At the rSCAN level, CoPtPdNi5 (P4/mmm) shows a theoretical bandgap energy of 0.00 eV.

At the HSE06@PBE level, low cristobalite (SiO2) shows a theoretical bandgap energy of 7.53 eV. When SiO2 (amorphous) is measured, the band gap is 9.1 eV.

At the DD-PBE0 level, KHCl2 (R-3m) shows a theoretical bandgap energy of 9.10 eV.

At the GGA-PBEsol level, Ca2Sr2SiGe (P-4m2) (under an applied pressure of 3 GPa) shows a theoretical bandgap energy of 0.20 eV.